DFT results

When the etch step (*O)3Si(CH3) + HF(g) + NH3(g) → (*O)3SiF + CH4(g) + NH3(g) (HF replacing CH3, with NH3 as the proton's relay) on Si-CH3-terminated α-cristobalite SiO2(101) at 4.9 groups nm⁻² (cell area 1.63 nm²) is calculated with r²SCAN+rVV10, the Si-F distance at the transition state (a bond that the reaction forms) is 1.65 Å, the N-H distance at the transition state (a bond that the reaction forms) is 1.02 Å, the C-H distance at the transition state (a bond that the reaction forms) is 1.54 Å, the scissile F–H bond length in the transition structure is 2.45 Å, the scissile N–H bond length in the transition structure is 1.23 Å and the scissile Si–C bond length in the transition structure is 2.21 Å.